First-principles data

Formula & Functional & Mean electron mass by G0W0 [mₑ] \\
\hline
orthorhombic silver indium sulfide & G0W0 from r2SCAN, with spin-orbit coupling where it matters, averaged at 300 K, over all directions & 0.166 \\
wurtz-kesterite Ag2S4SiZn & G0W0 from r2SCAN, with spin-orbit coupling where it matters, averaged at 300 K, over all directions & 0.216 \\